{"formula": "NiBiSe", "sg": "P213", "case": "(001) surface, 12.3 Å film", "xc": "TM", "remark": "doubtful: it includes the strain energy of another functional's geometry", "surface formation energy [J m-2]": 0.7}
{"formula": "Cd4 Te5 Zn1(010)", "sg": "Cm, monoclinic", "case": "thickness t = 4.5 Å", "xc": "r2SCAN meta-GGA", "surface formation energy [J m-2]": 0.2}
{"formula": "Al1 C2 Nb1(101̄0)", "sg": "R3̄m, rhombohedral", "case": "thickness t = 9.0 Å", "xc": "HSE06 hybrid DFT", "remark": "doubtful: it includes the strain energy of another functional's geometry", "surface formation energy [J m-2]": 3.3}
{"formula": "As1 Ga2 In1 N2(112̄0)", "sg": "P3m1, trigonal", "case": "thickness t = 3.6 Å", "xc": "DFT (PBEsol)", "surface formation energy [J m-2]": 0.5}
{"formula": "Al5P3Sb2", "sg": "Imm2", "case": "(100) surface, 8.1 Å film", "xc": "DFT (PBEsol)", "surface formation energy [J m-2]": 0.7}
{"formula": "KO", "sg": "Cmce", "case": "(110) surface, 4.8 Å film", "xc": "SCAN+rVV10", "remark": "doubtful: it includes the strain energy of another functional's geometry", "surface formation energy [J m-2]": 0.4}
{"formula": "Rh4 Sc1(110)", "sg": "I4/m, tetragonal", "case": "thickness t = 12.9 Å", "xc": "SCAN+rVV10", "remark": "doubtful: it includes the strain energy of another functional's geometry", "surface formation energy [J m-2]": 3.0}
{"formula": "Ba4 Ga1(101)", "sg": "I4/m, tetragonal", "case": "thickness t = 11.6 Å", "xc": "PET-MAD-S 1.6 (machine-learned potential)", "surface formation energy [J m-2]": 0.4}
{"formula": "Ag4 La1 Mg5(101)", "sg": "P4/mmm, tetragonal", "case": "thickness t = 9.7 Å", "xc": "DFT (PBEsol)", "surface formation energy [J m-2]": 1.1}
{"formula": "Co1 Ge2 Ru1 Y1(100)", "sg": "I4̄m2, tetragonal", "case": "thickness t = 6.1 Å", "xc": "rev-vdW-DF2", "remark": "doubtful: it includes the strain energy of another functional's geometry", "surface formation energy [J m-2]": 2.1}
{"formula": "Al2 Co1 Ti1(112̄0)", "sg": "R3̄m, rhombohedral", "case": "thickness t = 6.9 Å", "xc": "DFT (PBEsol)", "surface formation energy [J m-2]": 1.7}
{"formula": "Ag1 Ca2 Mg3(101̄0)", "sg": "P6₃/mmc, hexagonal", "case": "thickness t = 10.5 Å", "xc": "DFT-LDA", "remark": "doubtful: it includes the strain energy of another functional's geometry", "surface formation energy [J m-2]": 0.7}
{"formula": "As2 Ga4 In1 Sb3(100)", "sg": "I4̄m2, tetragonal", "case": "thickness t = 4.3 Å", "xc": "r2SCAN meta-GGA", "surface formation energy [J m-2]": 0.4}
{"formula": "Bi2 In1 Y1(110)", "sg": "P4/mmm, tetragonal", "case": "thickness t = 5.9 Å", "xc": "r2SCAN meta-GGA", "surface formation energy [J m-2]": 0.4}
{"formula": "fluorite protactinium(IV) oxide(110)", "case": "thickness t = 9.5 Å", "xc": "HISS", "remark": "doubtful: it includes the strain energy of another functional's geometry", "surface formation energy [J m-2]": 1.4}
{"formula": "hexagonal chromium disilicide(0001)", "case": "thickness t = 8.4 Å", "xc": "rSCAN", "remark": "doubtful: it includes the strain energy of another functional's geometry", "surface formation energy [J m-2]": 2.0}